Computed values

formula & space group & system & method & remark & surface energy [J/m²] \\
\hline
C$_{12}$N$_2$Br$_2$F$_8$ & #14 & (10-1) surface & r2SCAN+D4 & - & 0.11 \\
Th-Ni-Pd compound Th$_2$Ni$_2$Pd & #127 & (201) surface, spin polarisation off & r2SCAN meta-GGA & - & 1.26 \\
ZrMnSi2 & Immm & (101) surface & r2SCAN meta-GGA & - & 1.96 \\
Ba3Ta5O15 & P4/mbm & (110) surface & r2SCAN meta-GGA & - & 1.29 \\
BaV2O6 & C222 & (131) surface & r2SCAN meta-GGA & - & 0.59 \\
Fe$_4$Sr$_2$GeP$_3$ & #99 & (001) surface & r2SCAN meta-GGA & - & 0.78 \\
iron boride Fe$_3$B$_2$ & #127 & (201) surface & DFT (PBEsol) & - & 2.67 \\
Ti-Ni-Pt compound TiNiPt$_6$ & #123 & (100) surface & r2SCAN meta-GGA & - & 2.08 \\
magnesium gallium tin nitride MgGa$_2$SnN$_4$ & #82 & (100) surface & r2SCAN meta-GGA & - & 2.16 \\
Ti$_4$CN$_2$ & #63 & (001) surface & r2SCAN meta-GGA & - & 2.06 \\
gallium oxide Ga$_2$O$_3$ & #9 & (010) surface & r2SCAN meta-GGA & - & 1.20 \\
barium bismuth oxide Ba$_5$Bi$_2$O$_2$ & #123 & (201) surface & r2SCAN+rVV10 & may be polar & 0.65 \\
alpha-MnMoO4 & C2/m & (010) surface & r2SCAN+U & - & 0.36 \\
Cu$_2$SiTe$_3$ & #9 & (110) surface & r2SCAN+rVV10 & - & 0.50 \\
sodium lanthanum oxide Na$_3$LaO$_3$ & #221 & (100) surface & r2SCAN meta-GGA & - & 0.51 \\
Ni2O(SO4) & C2/m & (10-1) surface & r2SCAN+U & - & 0.66 \\
Cd2Ge2As3P & C2 & (201) surface & r2SCAN meta-GGA & - & 0.65 \\
FeSb$_2$O$_6$ & #136 & (101) surface & r2SCAN meta-GGA & - & 0.96 \\
strontium lutetium oxide SrLu$_2$O$_4$ & #62 & (001) surface & r2SCAN meta-GGA & - & 1.12 \\
Ti-Ta-Fe-Al compound TiTa$_2$Fe$_8$Al & #156 & (11-20) surface & r2SCAN meta-GGA & - & 2.63 \\
monoclinic Cr5Te8 & C2/m & (31-2) surface & r2SCAN meta-GGA & - & 0.43 \\
Ti-Ni compound Ti$_7$Ni$_3$ & #123 & (001) surface, spin polarisation off & r2SCAN meta-GGA & - & 2.13 \\
Sr2CuIn3 & Cm & (20-1) surface & r2SCAN meta-GGA & - & 0.51 \\
clinopyroxene MgGeO$_3$ & - & (110) surface & r2SCAN meta-GGA & - & 1.02 \\